Crystal; Case; Functional; Remark; Isotropic ⁷⁵As hyperfine coupling a [MHz]; Axial ⁷⁵As hyperfine coupling b (A∥ = a + 2b) [MHz]
cubic gallium monoarsenide; defect pair of substitutional boron on the gallium site and a vacancy on the gallium sublattice (BGa–VGa), charge 0, spin 3/2, about Cs symmetry, nucleus: As with 1 B at 2.13 Å and 2 Ga at 2.49 to 2.50 Å, with the most spin; r2SCAN on HSE06 geometries; "the ground state is unsure; the isotropic part lacks core polarization; in a test radical the isotropic part was over 25% off the all-electron value"; 77.5; 58.4